AlNi5 [P-62m, no. 189]
functional: r2SCAN meta-GGA
DOS near EF (about ±0.4 eV): 1.068 states/eV per atom
degree of spin polarisation around EF: -55.87 %
largest local magnetic moment (spin contribution): 0.555 μB

MoV6W [P4/mmm, no. 123], neutral vanadium vacancy defect (site 3 of 3), 32-atom supercell
functional: DFT (PBEsol)
DOS near EF (about ±0.4 eV): 1.263 states/eV per atom

In2Pd7Sr3 [C2/m, no. 12], neutral In vacancy defect, 36-atom supercell
functional: HISS
DOS near EF (about ±0.4 eV): 0.304 states/eV per atom

Hf6C [P-31m], neutral Hf vacancy, 28-atom cell
functional: r2SCAN meta-GGA
DOS near EF (about ±0.4 eV): 0.779 states/eV per atom